* near-interface Ga dangling bond backed by three N, SiO2 on the polar faces of Al0.25Ga0.75N, 0.6 Å into the Al0.25Ga0.75N from interface 1, the metal face, (0001), of Al0.25Ga0.75N against SiO2, total charge 0, reaction: among the atoms of Ga• + HF, a step that breaks O-H and forms O-H: RPBE (remark: one path at one site in one model; the reactants have a lower arrangement; not checked against measurements) energy of the reaction-path starting point relative to the neutral dangling bond and HF at infinite separation -0.20 eV
* a Si dangling bond (backed by three C) near the interface of Al2O3 on 4H-SiC(0001), 0.8 Å into the 4H-SiC from interface 1, the Si face, (0001), of 4H-SiC against Al2O3, total charge 0, reaction: Si• + HF → Si-F + H: LC-ωPBE (remark: one path at one site in one model; not checked against measurements) energy of the reaction-path starting point relative to the neutral dangling bond and HF at infinite separation -0.27 eV, energy of the final state with respect to the neutral dangling bond plus free HF -0.13 eV, reaction energy at infinite separation of reactants and products -0.76 eV
* a Si dangling bond (backed by two Si and one O) near the interface of HfO2 on Si(001), 0.4 Å into the Si from interface 1, the upper (001) face of Si against HfO2, total charge 0, reaction: Si• + HF → Si-F + H: r2SCAN+rVV10 (remark: one path at one site in one model; the released atom ends up bonded, not free; an end point may not be fully relaxed; the reactants have a lower arrangement; not checked against measurements) energy of the reaction-path starting point relative to the neutral dangling bond and HF at infinite separation -0.23 eV
* near-interface Ge dangling-bond defect backed by one Ge and two O in GeO2 on Ge(001) (model 2), 1.1 Å into the amorphous GeO2 from interface 1, total charge 0, reaction: Ge• + HF → Ge-F + H: LC-ωPBE (remark: one path at one site in one model; an end point may not be fully relaxed; the path dips below its start; not checked against measurements) energy of the reaction-path starting point relative to the neutral dangling bond and HF at infinite separation -0.06 eV
* a Si dangling bond (backed by two C and one N) near the interface of nitrided SiO2 on 4H-SiC(11-20), 0.6 Å into the 4H-SiC from interface 1, total charge 0, reaction: Si• + HF → Si-F + H: r2SCAN+rVV10 (remark: one path at one site in one model; not checked against measurements) energy of the reaction-path starting point relative to the neutral dangling bond and HF at infinite separation -0.24 eV, energy at the top of the minimum-energy path relative to the unreacted neutral dangling bond and isolated HF 0.50 eV, reaction energy at infinite separation of reactants and products -0.83 eV
* Si dangling bond backed by two Si and one O near the SiO2/Si0.75Ge0.25(001) interface, with the Si0.75Ge0.25 strained to Si, 0.7 Å into the Si0.75Ge0.25 from interface 2, total charge 0, reaction: Si• + HF → Si-F + H: RPBE (remark: one path at one site in one model; the released atom ends up bonded, not free; not checked against measurements) energy of the reaction-path starting point relative to the neutral dangling bond and HF at infinite separation 0.84 eV, energy at the top of the minimum-energy path relative to the unreacted neutral dangling bond and isolated HF 1.52 eV, energy of the final state with respect to the neutral dangling bond plus free HF 0.01 eV, reaction energy at infinite separation of reactants and products 0.64 eV
* a Si dangling bond (backed by three Si) near the interface of HfO2/SiO2 on Si(001), 0.6 Å into the Si from interface 4, the lower (001) face of Si against SiO2, total charge 0, reaction: Si• + HF → Si-F + H: RPBE (remark: one path at one site in one model; the released atom ends up bonded, not free; the reactants have a lower arrangement; not checked against measurements) energy of the reaction-path starting point relative to the neutral dangling bond and HF at infinite separation 0.38 eV
* •Si≡(Ge,O,Si) dangling bond near the interface of the HfO2/SiO2/Si0.5Ge0.5(001) stack with the Si0.5Ge0.5 strained to Si, 0.7 Å into the Si0.5Ge0.5 from interface 1, the upper (001) face of Si0.5Ge0.5 against SiO2, total charge 0, reaction: Si• + HF → Si-F + H: RPBE (remark: one path at one site in one model; the released atom ends up bonded, not free; not checked against measurements) energy of the reaction-path starting point relative to the neutral dangling bond and HF at infinite separation 0.27 eV, energy at the top of the minimum-energy path relative to the unreacted neutral dangling bond and isolated HF 1.14 eV, reaction energy at infinite separation of reactants and products 0.30 eV
* near-interfacial As-centered dangling bond (back-bond atoms: 2 Ga) in Al2O3-covered, As-terminated GaAs(001), 0.7 Å into the GaAs from interface 1, the upper As-terminated (001) face of GaAs against Al2O3, total charge 0, reaction: among the atoms of As• + HF, a step that breaks As-As, O-Al and F-H and forms As-H, As-As and Al-F: LC-ωPBE (remark: one path at one site in one model; an end point may not be fully relaxed; may include a change elsewhere in the stack; not checked against measurements) energy of the reaction-path starting point relative to the neutral dangling bond and HF at infinite separation -0.16 eV, reaction energy at infinite separation of reactants and products 0.08 eV
* near-interface Ge dangling-bond defect backed by one Ge and two Si at SiO2 on relaxed Si0.5Ge0.5(001), 0.9 Å into the Si0.5Ge0.5 from interface 1, total charge 0, reaction: Ge• + HF → Ge-F + H: HSE06 hybrid DFT (remark: one path at one site in one model; the released atom ends up bonded, not free; not checked against measurements) energy of the reaction-path starting point relative to the neutral dangling bond and HF at infinite separation -0.08 eV, energy at the top of the minimum-energy path relative to the unreacted neutral dangling bond and isolated HF 1.25 eV, reaction energy at infinite separation of reactants and products 1.10 eV
* unsaturated bond on a Si atom bonded to three other Si atoms, close to the interface of Al2O3 on Si(001), 0.9 Å into the Si from interface 1, the upper (001) face of Si against Al2O3, total charge 0, reaction: Si• + HF → Si-F + H: HISS (remark: one path at one site in one model; the start was held apart, and is no minimum; the released atom ends up bonded, not free; the path dips below its start; not checked against measurements) energy of the reaction-path starting point relative to the neutral dangling bond and HF at infinite separation -0.21 eV
* SiO2 on Si(110), Si dangling bond (backed by three Si, a centre of the Pb family) near the interface, 0.7 Å into the Si from interface 2, total charge 0, reaction: Si• + HF → Si-F + H: HISS (remark: one path at one site in one model; the released atom ends up bonded, not free; an end point may not be fully relaxed; the path dips below its start; not checked against measurements) energy of the reaction-path starting point relative to the neutral dangling bond and HF at infinite separation 0.43 eV
* near-interface trivalent germanium (two Ge back bonds, one O back bond), Al2O3 on Ge(001), 0.3 Å into the Ge from interface 2, the lower (001) face of Ge against Al2O3, total charge 0, reaction: Ge• + HF → Ge-F + H: RPBE (remark: one path at one site in one model; the released atom ends up bonded, not free; the start was held apart, and is no minimum; not checked against measurements) energy of the reaction-path starting point relative to the neutral dangling bond and HF at infinite separation 0.71 eV
* a Si dangling bond (backed by two N and one O) near the interface of Si2N2O on Si(001), 3.5 Å into the amorphous Si2N2O from interface 1, total charge 0, reaction: Si• + HF → Si-F + H: HSE06 hybrid DFT (remark: one path at one site in one model; the released atom ends up bonded, not free; an end point may not be fully relaxed; not checked against measurements) energy of the reaction-path starting point relative to the neutral dangling bond and HF at infinite separation 0.11 eV, energy at the top of the minimum-energy path relative to the unreacted neutral dangling bond and isolated HF 1.09 eV, energy of the final state with respect to the neutral dangling bond plus free HF -0.43 eV, reaction energy at infinite separation of reactants and products -0.65 eV
* near-interface Si dangling bond backed by three N, Si3N4 on the polar faces of GaN, 1.0 Å into the amorphous Si3N4 from interface 2, the N face, (000-1), of GaN against Si3N4, total charge 0, reaction: Si• + HF → Si-F + H: HISS (remark: one path at one site in one model; the released atom ends up bonded, not free; not checked against measurements) energy of the reaction-path starting point relative to the neutral dangling bond and HF at infinite separation -0.18 eV, energy at the top of the minimum-energy path relative to the unreacted neutral dangling bond and isolated HF 0.09 eV, reaction energy at infinite separation of reactants and products -0.83 eV
* unsaturated bond on a Ga atom bonded to three N atoms, close to the interface of Al2SiO5 on GaN(0001), 0.9 Å into the GaN from interface 1, the Ga face, (0001), of GaN against Al2SiO5, total charge 0, reaction: Ga• + HF → Ga-F + H: r2SCAN+rVV10 (remark: one path at one site in one model; the start is hardly a minimum; not checked against measurements) energy of the reaction-path starting point relative to the neutral dangling bond and HF at infinite separation 0.95 eV
* a Si dangling bond (backed by two Ge and one Si) near the interface of HfO2/SiO2 on Si0.75Ge0.25(001) strained to Si, 0.6 Å into the Si0.75Ge0.25 from interface 4, the lower (001) face of Si0.75Ge0.25 against SiO2, total charge 0, reaction: Si• + HF → Si-F + H: r2SCAN+rVV10 (remark: one path at one site in one model; the released atom ends up bonded, not free; not checked against measurements) energy of the reaction-path starting point relative to the neutral dangling bond and HF at infinite separation -0.37 eV, energy of the final state with respect to the neutral dangling bond plus free HF -0.47 eV, reaction energy at infinite separation of reactants and products 0.39 eV
* near-interface Ga dangling bond backed by three N, SiO2 on the polar faces of GaN, 0.7 Å into the GaN from interface 1, the Ga face, (0001), of GaN against SiO2, total charge 0, reaction: among the atoms of Ga• + HF, a step that breaks N-Ga, Ga-F and O-H and forms Ga-H, Ga-F and Ga-O: r2SCAN meta-GGA (remark: one path at one site in one model; not checked against measurements) energy of the reaction-path starting point relative to the neutral dangling bond and HF at infinite separation -1.34 eV, energy of the final state with respect to the neutral dangling bond plus free HF -0.15 eV, reaction energy at infinite separation of reactants and products 0.60 eV
* Si4O5N2 on Si(001), Si dangling bond (backed by three Si, a centre of the Pb family) near the interface, 0.9 Å into the Si from interface 1, total charge 0, reaction: Si• + HF → Si-F + H: HSE06 hybrid DFT (remark: one path at one site in one model; the released atom ends up bonded, not free; an end point may not be fully relaxed; the path dips below its start; not checked against measurements) energy of the reaction-path starting point relative to the neutral dangling bond and HF at infinite separation 0.71 eV
* As DB with one Al, one Ga and one In back bond near the Al2O3/As-terminated In0.5Ga0.5As(001) interface, 1.1 Å into the In0.5Ga0.5As from interface 1, the upper As-terminated (001) face of In0.5Ga0.5As against Al2O3, total charge 0, reaction: among the atoms of As• + HF, a step that breaks F-H and forms As-H: HSE06 hybrid DFT (remark: one path at one site in one model; not checked against measurements) energy of the reaction-path starting point relative to the neutral dangling bond and HF at infinite separation 0.24 eV, energy of the final state with respect to the neutral dangling bond plus free HF -0.44 eV, reaction energy at infinite separation of reactants and products 1.08 eV
* near-interface Ge dangling-bond defect backed by one Ge and two Si at SiO2 on relaxed Si0.25Ge0.75(001), 1.4 Å into the Si0.25Ge0.75 from interface 1, total charge 0, reaction: Ge• + HF → Ge-F + H: r2SCAN+rVV10 (remark: one path at one site in one model; the released atom ends up bonded, not free; not checked against measurements) energy of the reaction-path starting point relative to the neutral dangling bond and HF at infinite separation -0.45 eV, energy at the top of the minimum-energy path relative to the unreacted neutral dangling bond and isolated HF 1.19 eV, energy of the final state with respect to the neutral dangling bond plus free HF -0.13 eV, reaction energy at infinite separation of reactants and products 1.17 eV